Calculated properties

## monoclinic AlGaInP3 in Cm
DFT-HSE06 results
remark: doubtful: it includes the strain energy of another functional's geometry
energy of mixing from Ga2AlP3 and In2AlP3 in the Imm2 structure: 7.328 meV/atom